{"compound": "the intermediate in the aqueous cleavage of the Zr-O bond of Zr(OH)F2-OZr(OH)3 (a cluster model of ZrO2) by HCl", "system": "3 further explicit waters, etchant at 1 mol/L, its parts already together, a path on which the metal first binds the new group; at this point: with the bond whole and a new group other than water on the metal", "method": "ωB97M-V/SMD//B3LYP-D4", "Zr-O Wiberg bond order (bond to the leaving group)": 0.48, "intrinsic atomic orbital charge on the central Zr [e]": 1.75, "intrinsic atomic orbital charge on the leaving O [e]": -0.82, "Zr-Cl Wiberg bond order (new bond)": 0.61}
{"compound": "the reaction Al(C2H5)3Cl* + RuCl3* → Al(C2H5)2Cl* + Ru(C2H5)Cl3* on Al/Ru-terminated RuAl(110)", "method": "optB88-vdW//rev-vdW-DF2", "remark": "this method puts whole depositions too far uphill; a bond is so stretched that an adsorbate may be little more than its pieces", "reaction energy (each species adsorbed separately) [eV]": -1.67}
{"compound": "A-type lanthanum oxide", "system": "hafnium–zirconium defect pair (Hf(La)–Zr(La)), charge +1, spin 1/2, about Cs symmetry, nucleus: O with 1 Zr at 2.05 Å and 3 La at 2.44 to 2.80 Å, part of the defect, 2.05 Å from the atom with the most spin", "method": "r2SCAN on HSE06 geometries", "remark": "this charge is never the stable one", "quadrupole coupling eQVzz/h of ¹⁷O [MHz]": 0.82, "net spin on the atom (in its Voronoi cell) [electrons]": 0.014}
{"compound": "P21/c-phase ZrO₂ doped with magnesium (3.12% of cations), with oxygen vacancies on 1.56% of oxygen sites for charge compensation and on another 1.56% without compensation", "system": "0 GPa, Zr₃₁MgO₆₂ quasirandom supercell, single configuration", "method": "r2SCAN+rVV10", "density [g/cm³]": 5.703, "effective polar phonon frequency [cm-1]": 352}
{"compound": "amorphous Ga2O3", "system": "O atom (bonded to 4 Ga; to 3 Ga without the defect; 3.26 Å from the defect) at interstitial H (charge -1; as a hydroxyl; nearest metals Ga at 2.5 Å, Ga at 2.5 Å, Ga at 2.8 Å, Ga at 2.9 Å and Ga at 3.1 Å)", "method": "r²SCAN", "remark": "not checked against measurements; a learned potential made the glass; metals trap two of the electrons; without the cell's charged background, about 0.2 eV higher per unit of positive charge; with the core hole its sign may differ", "initial-state O 1s binding-energy shift (relative to its element's mean in the defect-free film) [eV]": -0.16, "initial-state O 1s binding-energy shift (relative to the same atom without the defect) [eV]": -0.03}
{"compound": "distorted cubic TaN(100) without adsorbates", "system": "surface Ta atom (bonded to 5 N, and to Cl of the adsorbate; 0.7 Å below the adsorbate-free surface's top heavy atom; one of 2 alike) beside intact adsorbed TaCl5, θ = 0.65 nm⁻²", "method": "r2SCAN ΔSCF on r2SCAN+rVV10 geometries", "remark": "its lab check passed, but had no case like this; the thin slab distorts; the surface is metastable, as it has a lower form; the slab is probably too thin, so it may be 0.4 eV off; its calibration, in a metal, may not carry over", "core-level Ta 4f7/2 binding energy (from the Fermi level, calibrated to one measured line) [eV]": 24.10}
{"compound": "a shorted capacitor of monoclinic (P21/c) ZrO2 (001) between Ir(110) electrodes", "system": "8 cation planes thick, clamped to the polar phase's lattice, twofold axis a along the polar phase's long axis, fcc Ir strained to fit the film, abrupt single-domain model", "method": "r2SCAN+rVV10", "remark": "not checked against measurements", "lower principal strain of the electrode to fit the film (positive if tensile) [%]": -3.1, "higher principal strain of the electrode to fit the film (positive if tensile) [%]": -1.4}
{"compound": "the reaction 7/5 WO2Cl2(g) + 4/5 SiH(CH3)3(g) → W(s) + 2/5 WOCl3(g) + 4/5 SiCl2(g) + 12/5 CO(g) + 4 H2(g)", "method": "rev-vdW-DF2", "remark": "this method missed its lab check, putting depositions too far uphill", "electronic reaction energy [eV]": 6.90, "reaction free energy with each gas at 1 bar (200 °C) [eV]": 2.71, "reaction free energy with each gas at 1 bar (300 °C) [eV]": 2.00, "reaction free energy with each gas at 1 bar (400 °C) [eV]": 1.29}
{"compound": "the aqueous cleavage of the Si-Cl bond of SiH3-Cl by HF", "system": "3 further explicit waters, etchant at 1 mol/L, associative path", "method": "LC-ωPBE-D3(BJ)/SMD//B3LYP-D4", "remark": "this method missed its lab check; the change with temperature is unreliable", "log10 of the Eyring rate per bond in s⁻¹ (80 °C, 1 mol/L of etchant)": 7.5}
{"compound": "Ta₅N₆", "space_group": "P6₃/mcm", "system": "iron at the nitrogen position (Fe(N))", "method": "optB86b-vdW on r2SCAN geometries", "remark": "not checked against measurements", "solution energy (against bulk Fe and N2) [eV]": 3.54}
{"compound": "amorphous In-Ga-Zn oxide (In:Ga:Zn = 10:1:1)", "system": "In atom (with a share of the trapped electrons; neighbours O at 2.04, 2.17, 2.27, 2.39 and 2.56 Å; nearest metal Ga at 2.90 Å; 1.94 Å from the defect) at an O vacancy (charge 0; the missing O was bonded to 3 In and 1 Ga; nearest metals Ga at 1.7 Å, In at 1.9 Å, In at 2.4 Å, In at 2.9 Å and In at 3.5 Å)", "method": "LAK ΔSCF on r2SCAN geometries", "remark": "not checked against measurements; a learned potential made the glass", "core-level In 3d binding-energy shift (relative to its element's mean in the defect-free film) [eV]": -0.25}
{"compound": "amorphous InGaZnO4 with 6.9 OH per nm²", "system": "band of the rock of CH3 bonded to C (mixed with the rock of CH2 bonded to C and N; the higher in wavenumber of 2 such; one mode per cell) at the reacting site before the step O-H* + O-SiH2(NEt2)* → (O)2SiH2* + HNEt2 (earlier: SiH2(NEt2)2 binds at O-H and loses NEt2 as HNEt2), 1.2 nm² cell", "method": "rev-vdW-DF2", "remark": "not checked against measurements; one small patch, and a learned potential made the glass", "infrared intensity (per cell, field normal to the surface) [km/mol]": 3.1}
{"compound": "reaction Mo(N(CH3)2)4* → Mo(N(CH3)2)3* + N(CH3)2* on Si-terminated tetragonal MoSi2(112) precovered with 3.6 N(CH3)2 per nm²", "system": "slab cell with a surface area of 1.65 nm²", "method": "rev-vdW-DF2", "remark": "this method missed its lab check on clean surfaces' barriers", "activation barrier from the adsorbed reactant [eV]": 1.50, "energy of the transition state relative to the gas-phase reactant [eV]": 0.77}
{"compound": "a-InGaZnO (In:Ga:Zn = 1:2:1)", "system": "O atom (bonded to 1 In and 2 Ga; 3.29 Å from the defect) at interstitial H (charge +1; as a hydroxyl; nearest metals Ga at 2.5 Å, Zn at 2.5 Å, Zn at 2.6 Å, In at 2.8 Å and Ga at 3.0 Å)", "method": "LAK on r2SCAN geometries", "remark": "such values missed their lab check; a learned potential made the glass", "quadrupole coupling C_Q of ¹⁷O [MHz]": 5.24}
{"compound": "amorphous gallium-zinc oxide (2:1 Ga:Zn)", "system": "Ga atom (bonded to 4 O; 3.89 Å from the defect) at interstitial H (charge +1; as a hydroxyl; nearest metals Ga at 2.2 Å, Ga at 2.4 Å, Ga at 2.6 Å, Ga at 3.1 Å and Zn at 3.3 Å)", "method": "r²SCAN", "remark": "not checked against measurements; a learned potential made the glass; without the cell's charged background, about 0.2 eV higher per unit of positive charge; with the core hole its sign may differ", "initial-state Ga 1s binding-energy shift (relative to its element's mean in the defect-free film) [eV]": 0.16, "initial-state Ga 1s binding-energy shift (relative to the same atom without the defect) [eV]": -0.04}
{"compound": "CrF3(01-12) at its fivefold site", "system": "reaction Cr* + F* + Hhfac(g) → Cr(hfac)* + HF(g) at a top Cr atom (originally bonded to 5 F), 1.27 nm² cell", "method": "rev-vdW-DF2//r2SCAN+rVV10", "remark": "not checked against measurements; its electronic state is in doubt", "reaction energy of the ligand's uptake [eV]": -1.24}
{"compound": "trimolybdenum silicide (Mo₃Si)", "space_group": "Pm3̄n", "system": "migration of the zinc interstitial", "method": "r²SCAN", "Bader charge of Zn (at the transition state) [e]": -0.43, "magnetic moment of Zn (at the transition state) [μB]": 0, "relaxation volume (at the transition state) [Å³]": 20.2, "shortest Zn-Mo distance (at the transition state) [Å]": 2.27, "shortest Zn-Si distance (at the transition state) [Å]": 2.34}
{"compound": "monoclinic zirconia", "system": "nitrogen–yttrium defect pair (N(O)–Y(Zr)), charge -1, spin 1/2, on the O site with 4 Zr at a mean 2.21 Å, about C1 symmetry, nucleus: Y with 6 O at 2.15 to 2.34 Å and 1 N at 2.46 Å, part of the defect, 2.46 Å from the atom with the most spin", "method": "DD-PBE0 on HSE06 geometries", "remark": "this charge is never the stable one; the isotropic part lacks core polarization", "isotropic ⁸⁹Y hyperfine coupling a [MHz]": -14.7, "axial ⁸⁹Y hyperfine coupling b (A∥ = a + 2b) [MHz]": -5.56}
{"compound": "Ti(cyclo[CCHCHCHCH])(CH3)2Cp adsorbed on Si/Ti-terminated Ti5Si3(0001)", "method": "r2SCAN+rVV10//rev-vdW-DF2", "remark": "the same calculation in rev-vdW-DF2 missed its lab check; run without spin, with rev-vdW-DF2's change with spin added; the program warned about an electronic state; an adsorbate's ring lies on the surface, and has nearly left its metal", "formation energy (against Ti(s), CH4(g) and H2(g)) [eV]": 10.72}
{"compound": "α-quartz silica", "space_group": "P3₂21", "system": "rhenium at the silicon position (Re(Si)), charge +1, spin 1, about C2 symmetry, nucleus: Si with 4 O at 1.59 to 1.66 Å, 3.24 Å from the atom with the most spin, mean of 2 alike", "method": "DD-PBE0 on HSE06 geometries", "remark": "the isotropic part lacks core polarization", "isotropic ²⁹Si hyperfine coupling a [MHz]": -6.86, "axial ²⁹Si hyperfine coupling b (A∥ = a + 2b) [MHz]": -0.99}
{"compound": "PtAl2", "space_group": "Fm-3m", "system": "Cd on Pt's site, rich limits set by the pure elements or spontaneous vacancies, ignoring other compounds", "method": "RPBE on r2SCAN geometries", "remark": "not checked against measurements", "solution energy (Pt-rich, Cd from bulk Cd) [eV]": 3.23, "solution energy (Al-rich, Cd from bulk Cd) [eV]": 0.59}
{"compound": "reaction Ni(cyclo[C(CHCH3)CHCHCHCH])(EtCp)* → Ni(EtCp)* + cyclo[C(CHCH3)CHCHCHCH]* on Al-terminated Ni2Al3(10-11)", "method": "rev-vdW-DF2", "Ni-C distance in the transition state (breaking bond) [Å]": 2.40, "magnitude of the transition state's imaginary frequency (rigid slab) [cm-1]": 81, "net Bader charge on the adsorbate in the transition state [e]": -3.70, "zero-point correction to the forward barrier [eV]": -0.02}
{"compound": "the reaction Hf(CH3)Cp2* → Hf(CH3)(Cp)* + (Cp)* on Si-terminated HfSi(210) (axes b < c < a)", "method": "RPBE//rev-vdW-DF2", "activation barrier from the adsorbed reactant [eV]": 0.15}
{"compound": "amorphous Si3N4 with 4.3 NH2 and 4.3 NH per nm²", "system": "band of the bend of NH bonded to two Si (the lower in wavenumber of 2 such; one mode per cell) at the reacting site before the step N-H* + Hf(NMe2)4 → N-Hf(NMe2)3* + HNMe2, 1.2 nm² cell", "method": "r2SCAN+rVV10", "remark": "such values missed their lab check in r2SCAN+rVV10; one small patch, and a learned potential made the glass", "harmonic wavenumber [cm-1]": 1081, "harmonic wavenumber with D in place of H [cm-1]": 888}